Simulation summary

| Compound | Symmetry | Case | Theory | Remark | Energy of formation [eV] |
|---|---|---|---|---|---|
| Sc2InN3 | Immm | neutral Sc vacancy, 30-atom cell, from the pure elements | AM05 | doubtful: it includes the strain energy of another functional's geometry | 9.4 |
| Ti2CN | #166 | neutral N on the C site (N_{C}), 32-atom cell, from the pure elements | DFT-PBEsol | doubtful: it includes the strain energy of another functional's geometry | -2.6 |
| InAlPAs | #6 | neutral interstitial Al (Al_{i}), 24-atom cell, from the pure elements | DFT-PBEsol | doubtful | 2.8 |
| CsBr (cesium bromide) | #139 | neutral H interstitial (H_{i}), under -1.5% of biaxial strain in the (001) plane, 32-atom cell, Br-rich | DFT-PBE | - | 2.2 |
| Ba3AlAs3 | Cmce | neutral Li interstitial, 28-atom cell, from the pure elements | DFT-PBE | - | 0.4 |
| MoO3 (molybdenum(VI) oxide) | #52 | neutral missing O atom (V_{O}) (next to 2 Mo), 32-atom cell, Mo-rich | DFT-r2SCAN | - | 1.4 |
| TaV4Mo | #216 | neutral vanadium on the Ta site, 24-atom cell, from the pure elements | DFT-PBE | doubtful: it includes the strain energy of another functional's geometry | 0.5 |
| RuCuAl4 | #166 | neutral H interstitial (H_{i}), 24-atom cell, from the pure elements | PET-MAD-S 1.6 (machine-learned potential) | - | 0.1 |
| 4H-Ge | P63/mmc | neutral Li interstitial, 32-atom cell, from the pure elements | PET-MAD-S 1.6 (machine-learned potential) | - | -0.2 |
| 3C-SiC | F-43m | neutral H interstitial, 54-atom cell, C-rich | DFT (LDA) | doubtful: it includes the strain energy of another functional's geometry | 2.1 |
| InGa3Te4 | #156 | neutral missing Te atom (V_{Te}) (site 1 of 4), 32-atom cell, from the pure elements | PBE+D3(BJ) | - | 1.7 |
| Ga3P2Sb | I-4m2 | neutral Sb-on-P antisite, 30-atom cell, from the pure elements | DFT-PBEsol | - | 0.6 |
| MgY | #187 | neutral Mg on the Y site (Mg_{Y}) (next to 12 Y), 24-atom cell, Mg-rich | MS2 | doubtful: it includes the strain energy of another functional's geometry | 0.0 |
| SnSSe | #109 | neutral H interstitial (H_{i}), 24-atom cell, from the pure elements | DFT (LDA) | - | 0.0 |
| Al6P3As2Sb | #5 | neutral missing P atom (V_{P}) (site 2 of 2), 36-atom cell, from the pure elements | DFT-PBEsol | - | 3.7 |
| NiAs2O6 | #162 | neutral interstitial Ni (Ni_{i}), 27-atom cell, from the pure elements | DFT-PBE | - | 3.2 |
| LiHS (lithium hydrogen sulfide) | #26 | neutral missing S atom (V_{S}) (site 1 of 2), 24-atom cell, from the pure elements | DFT-PBEsol | - | 2.3 |
| Cd2SSe | #160 | neutral S on the Se site (S_{Se}) (site 2 of 2), 32-atom cell, from the pure elements | DFT (LDA) | doubtful: it includes the strain energy of another functional's geometry | -0.1 |
| Rb3As5O9 | #157 | neutral missing O atom (V_{O}) (2-fold site), 34-atom cell, from the pure elements | SevenNet-0 (machine-learned potential) | - | 3.1 |
| CSi7 | #38 | neutral missing C atom (V_{C}), 32-atom cell, C-rich | DFT-PBE | - | 1.0 |
| Ti2N2ClBr | - | neutral Br on the Cl site (Br_{Cl}) in a sheet, 24-atom cell, from the pure elements | DFT-PBEsol | doubtful: it includes the strain energy of another functional's geometry | 0.3 |
| WSSe | Cm | neutral W vacancy (next to 1 S and 5 Se), 24-atom cell, from the pure elements | vdW-DF2 | doubtful: it includes the strain energy of another functional's geometry | 3.1 |
| iron triantimonide skutterudite | - | neutral Fe on the Sb site (Fe_{Sb}), 32-atom cell, Fe-rich | PET-OMat-S (machine-learned potential) | - | 2.3 |
| Ti2MoAl | #225 | neutral Mo on the Ti site (Mo_{Ti}), 32-atom cell, from the pure elements | DFT-PBEsol | - | 0.4 |